Simulation summary

[PBE] Au4CsCu4 (space group P4/mmm), (001) face: E_surf = 0.2 J/m²
[r2SCAN] Ba4Pt3Rh (space group P-3m1), (10-10) face: E_surf = 0.6 J/m²
[r2SCAN] indium oxyfluoride (InOF) (space group Fddd), (110) face, same orientation, cut at a different position (remark: may be polar): E_surf = 1.3 J/m²
[r2SCAN] AcCaGePt (space group Amm2), (111) face: E_surf = 0.8 J/m²
[PBE] Cs4LiO4Si (space group P-1), (010) face: E_surf = 0.0 J/m²
[r2SCAN] calcium magnesium silicide (CaMgSi) (space group P63/mmc), (10-10) face (remark: perhaps lowered by a distortion): E_surf = 0.8 J/m²
[r2SCAN] B2 ScPt (space group Pm-3m), (211) surface: E_surf = 1.4 J/m²
[PBE] hcp Re (space group P63/mmc), (0001) surface: E_surf = 2.6 J/m²
[r2SCAN] RhSn2 (space group I4/mcm), (211) surface: E_surf = 0.9 J/m²
[PBE] Hf4Mo9Re3Y2 (space group P-3m1), (0001) face, same orientation, cut at a different position: E_surf = 2.1 J/m²
[PBE] lead(IV) oxide (PbO2) (space group Fm-3m), (211) face (remark: perhaps lowered by a distortion): E_surf = 0.4 J/m²
[r2SCAN] alpha-hafnium diantimonide, (120) face: E_surf = 0.9 J/m²
[r2SCAN] Sn3Y5 (space group P63/mcm), (11-20) face: E_surf = 1.3 J/m²
[r2SCAN+rVV10] SrMo2N3 (space group R3m), (0001) surface: E_surf = 1.1 J/m²
[PBE] Ge2Hf2LiSc (space group P-4m2), (111) face: E_surf = 1.2 J/m²
[r2SCAN] BaNi2Si2 (space group I4/mmm), (001) face, spin polarisation off: E_surf = 0.9 J/m²
[r2SCAN] AgS2 (space group Pnnm), (010) face: E_surf = 0.3 J/m²
[r2SCAN] LaRh3B2 (space group P6/mmm), (10-11) surface: E_surf = 1.5 J/m²
[r2SCAN+rVV10] half-Heusler BiLuPd, (111) face: E_surf = 1.6 J/m²
[r2SCAN] CaAuBi (space group F-43m), (100) surface, another cut: E_surf = 0.8 J/m²
[r2SCAN] Ga3Hf3Nb2 (space group P63/mcm), (11-20) face: E_surf = 2.4 J/m²
[r2SCAN+rVV10] BiHfZr (space group P4/nmm), (001) face: E_surf = 0.4 J/m²
[PBE] Ir2BeB2 (space group I4/mmm), (101) surface: E_surf = 2.3 J/m²
[r2SCAN+rVV10] cubic perovskite BZO, (100) face: E_surf = 1.4 J/m²
[PBE] CsP2W2 (space group I4/mmm), (001) face, same orientation, cut at a different position: E_surf = 0.7 J/m²
[r2SCAN+rVV10] KPt3 (space group Pm-3m), (211) face: E_surf = 0.5 J/m²
[r2SCAN] 3R-CaSi2 (space group R-3m), (0001) surface: E_surf = 1.2 J/m²
[r2SCAN+rVV10] CaSi2Th (space group Pmmn), (001) face: E_surf = 0.7 J/m²
[r2SCAN+rVV10] SSbY (space group I4/mmm), (101) face: E_surf = 0.6 J/m²
[r2SCAN+rVV10] Ba2La3Ac3In8 (space group Pm-3m), (210) surface: E_surf = 0.9 J/m²
[r2SCAN+rVV10] Y2CuO2Cl3 (space group P21/m), (001) surface, another cut: E_surf = 0.3 J/m²
[r2SCAN+rVV10] H4MgN2 (space group I-42d), (110) face: E_surf = 0.5 J/m²